First-principles data

1. Sn3PbSe2Te2 in Fmm2: r2SCAN mixing enthalpy with respect to Pmm2 Pb₂SeTe and Pmm2 Sn₂SeTe 4.150 meV per atom
2. PbSeSnTe in C2: WC mixing enthalpy with respect to Pmm2 Pb₂SeTe and Pmm2 Sn₂SeTe 2.471 meV per atom